{"formula": "cubic zirconium tungstate", "sg": "P2₁3", "case": "Bi substituting for Zr", "xc": "the study of a defect (r2SCAN, against HSE06's band edges)", "ΔHf of the defect at EF = E_VBM + Eg/2 in its most favorable growth limit [eV]": 1.09}
{"formula": "La₃YO₆", "sg": "R3̄", "case": "Cr substituting for Y", "xc": "the study of a defect (r2SCAN, against HSE06's band edges)", "ΔHf of the defect at EF = E_VBM + Eg/2 in its most favorable growth limit [eV]": 0.92}
{"formula": "CO₂ (carbon dioxide)", "sg": "Pa3̄", "case": "N substituting for O", "xc": "the study of a defect (r2SCAN+rVV10, against HSE06's band edges)", "ΔHf of the defect at EF = E_VBM + Eg/2 in its most favorable growth limit [eV]": 3.85}
{"formula": "Ca₆Ge₂O", "sg": "P2₁/c", "case": "F interstitial defect", "xc": "the study of a defect (r2SCAN, against HSE06's band edges)", "ΔHf of the defect at EF = E_VBM + Eg/2 in its most favorable growth limit [eV]": 0.15, "interstitial E_f at EF = Eg/2 (elemental chemical potential) [eV]": -6.21}
{"formula": "Ag₂CuAsO₄", "sg": "P1", "case": "Fe substituting for Ag", "xc": "the study of a defect (r2SCAN, against HSE06's band edges)", "ΔHf of the defect at EF = E_VBM + Eg/2 in its most favorable growth limit [eV]": 1.56}
{"formula": "ZnBeGe₂N₄", "sg": "I4̄", "case": "Pd substituting for Ge", "xc": "the study of a defect (r2SCAN, against HSE06's band edges)", "ΔHf of the defect at EF = E_VBM + Eg/2 in its most favorable growth limit [eV]": 6.77, "mid-gap defect formation energy minimised over sites and allowed chemical potentials [eV]": 6.77}
{"formula": "C₆O₂F₄ (tetrafluorobenzoquinone)", "sg": "P2₁/c", "case": "In substituting for C", "xc": "the study of a defect (r2SCAN+rVV10, against HSE06's band edges)", "ΔHf of the defect at EF = E_VBM + Eg/2 in its most favorable growth limit [eV]": 3.55}
{"formula": "Cu₂HgGeSeS₃", "sg": "Cm", "case": "Au substituting for Cu", "xc": "the study of a defect (r2SCAN, against HSE06's band edges)", "ΔHf of the defect at EF = E_VBM + Eg/2 in its most favorable growth limit [eV]": 0.65}
{"formula": "Si₁₉Te₈", "sg": "R3c", "case": "As substituting for Te", "xc": "the study of a defect (r2SCAN, against HSE06's band edges)", "ΔHf of the defect at EF = E_VBM + Eg/2 in its most favorable growth limit [eV]": -0.07}
{"formula": "cinnabar-type mercury(II) selenide", "case": "Ag substituting for Hg", "xc": "the study of a defect (r2SCAN+rVV10, against HSE06's band edges)", "ΔHf of the defect at EF = E_VBM + Eg/2 in its most favorable growth limit [eV]": 0.29}
{"formula": "Bi₂₄V₂O₄₁", "sg": "P222", "case": "Mn substituting for vanadium", "xc": "the study of a defect (r2SCAN, against HSE06's band edges)", "ΔHf of the defect at EF = E_VBM + Eg/2 in its most favorable growth limit [eV]": 0.26}
{"formula": "monoclinic germanium monophosphide", "case": "Ca interstitial defect", "xc": "the study of a defect (r2SCAN+rVV10, against HSE06's band edges)", "ΔHf of the defect at EF = E_VBM + Eg/2 in its most favorable growth limit [eV]": 2.40, "interstitial E_f at EF = Eg/2 (elemental chemical potential) [eV]": -0.54}
{"formula": "BeZnSi₂As₄", "sg": "I4̄", "case": "Sc substituting for Si", "xc": "the study of a defect (r2SCAN, against HSE06's band edges)", "ΔHf of the defect at EF = E_VBM + Eg/2 in its most favorable growth limit [eV]": 1.46, "mid-gap defect formation energy minimised over sites and allowed chemical potentials [eV]": 1.46}
{"formula": "WZ indium monoarsenide", "case": "F interstitial defect", "xc": "the study of a defect (r2SCAN+rVV10, against HSE06's band edges)", "ΔHf of the defect at EF = E_VBM + Eg/2 in its most favorable growth limit [eV]": 0.91, "interstitial E_f at EF = Eg/2 (elemental chemical potential) [eV]": -2.63}
{"formula": "SnGe₂Si", "sg": "I4̄2d", "case": "Al interstitial defect", "xc": "the study of a defect (r2SCAN, against HSE06's band edges)", "ΔHf of the defect at EF = E_VBM + Eg/2 in its most favorable growth limit [eV]": 2.89, "interstitial E_f at EF = Eg/2 (elemental chemical potential) [eV]": 2.89}
{"formula": "GaAlSb2", "sg": "P-4m2", "case": "interstitial Fe", "xc": "the study of a defect (r2SCAN+rVV10, against HSE06's band edges)", "ΔHf of the defect at EF = E_VBM + Eg/2 in its most favorable growth limit [eV]": 2.32, "interstitial E_f at EF = Eg/2 (elemental chemical potential) [eV]": 2.23}
{"formula": "BaSiO3", "sg": "P212121", "case": "Cu on Si's site", "xc": "the study of a defect (r2SCAN, against HSE06's band edges)", "ΔHf of the defect at EF = E_VBM + Eg/2 in its most favorable growth limit [eV]": 1.85}
{"formula": "In7Te10", "sg": "R32", "case": "interstitial K", "xc": "the study of a defect (r2SCAN+rVV10, against HSE06's band edges)", "ΔHf of the defect at EF = E_VBM + Eg/2 in its most favorable growth limit [eV]": 0.21, "interstitial E_f at EF = Eg/2 (elemental chemical potential) [eV]": -2.08}
{"formula": "BiTa₇O₁₉", "sg": "P6̄c2", "case": "Mg interstitial defect", "xc": "the study of a defect (r2SCAN, against HSE06's band edges)", "ΔHf of the defect at EF = E_VBM + Eg/2 in its most favorable growth limit [eV]": 0.13, "interstitial E_f at EF = Eg/2 (elemental chemical potential) [eV]": -3.78}
{"formula": "monoclinic zinc diphosphide", "case": "Al substituting for P", "xc": "the study of a defect (r2SCAN, against HSE06's band edges)", "ΔHf of the defect at EF = E_VBM + Eg/2 in its most favorable growth limit [eV]": 1.82}
{"formula": "24R-carborundum", "case": "B substituting for C", "xc": "the study of a defect (r2SCAN, against HSE06's band edges)", "ΔHf of the defect at EF = E_VBM + Eg/2 in its most favorable growth limit [eV]": 1.67}
{"formula": "Y₃InO₆", "sg": "R3̄", "case": "Fe interstitial defect", "xc": "the study of a defect (r2SCAN, against HSE06's band edges)", "ΔHf of the defect at EF = E_VBM + Eg/2 in its most favorable growth limit [eV]": 2.05, "interstitial E_f at EF = Eg/2 (elemental chemical potential) [eV]": 2.05}
{"formula": "As4Se3", "sg": "Pnma", "case": "Ge on As's site", "xc": "the study of a defect (r2SCAN+rVV10, against HSE06's band edges)", "ΔHf of the defect at EF = E_VBM + Eg/2 in its most favorable growth limit [eV]": 0.60}
{"formula": "Ga₃AlN₄", "sg": "Pm", "case": "Be substituting for Al", "xc": "the study of a defect (r2SCAN, against HSE06's band edges, with one trapped carrier's self-interaction removed)", "ΔHf of the defect at EF = E_VBM + Eg/2 in its most favorable growth limit [eV]": 1.29}
{"formula": "Be2SnSiP4", "sg": "I-4", "case": "interstitial H", "xc": "the study of a defect (r2SCAN, against HSE06's band edges)", "ΔHf of the defect at EF = E_VBM + Eg/2 in its most favorable growth limit [eV]": 1.74}
{"formula": "rutile tin(IV) oxide", "case": "O self-interstitial", "xc": "the study of a defect (r2SCAN, against HSE06's band edges)", "ΔHf of the defect at EF = E_VBM + Eg/2 in its most favorable growth limit [eV]": 3.72, "interstitial E_f at EF = Eg/2 (elemental chemical potential) [eV]": 2.62}
{"formula": "MgCd3Te4", "sg": "P-43m", "case": "interstitial Fe", "xc": "the study of a defect (r2SCAN+rVV10, against HSE06's band edges)", "ΔHf of the defect at EF = E_VBM + Eg/2 in its most favorable growth limit [eV]": 2.10, "interstitial E_f at EF = Eg/2 (elemental chemical potential) [eV]": 2.10}
{"formula": "SnGe₃O₈", "sg": "Immm", "case": "Bi substituting for Sn", "xc": "the study of a defect (r2SCAN, against HSE06's band edges, with one trapped carrier's self-interaction removed)", "ΔHf of the defect at EF = E_VBM + Eg/2 in its most favorable growth limit [eV]": 1.72}
{"formula": "GeSi3", "sg": "P-4m2", "case": "interstitial Ni", "xc": "the study of a defect (r2SCAN, against HSE06's band edges)", "ΔHf of the defect at EF = E_VBM + Eg/2 in its most favorable growth limit [eV]": 2.09, "interstitial E_f at EF = Eg/2 (elemental chemical potential) [eV]": 1.04}
{"formula": "monoclinic Cu₂SiS₃", "case": "Rh substituting for Si", "xc": "the study of a defect (r2SCAN, against HSE06's band edges)", "ΔHf of the defect at EF = E_VBM + Eg/2 in its most favorable growth limit [eV]": 2.59}
{"formula": "Li₄TaNb₃O₁₂", "sg": "R3", "case": "vanadium substituting for Ta", "xc": "the study of a defect (r2SCAN, against HSE06's band edges)", "ΔHf of the defect at EF = E_VBM + Eg/2 in its most favorable growth limit [eV]": 0.54}
{"formula": "Sr₂Al₂O₅", "sg": "Ima2", "case": "Na substituting for Al", "xc": "the study of a defect (r2SCAN, against HSE06's band edges, with one trapped carrier's self-interaction removed)", "ΔHf of the defect at EF = E_VBM + Eg/2 in its most favorable growth limit [eV]": -1.41}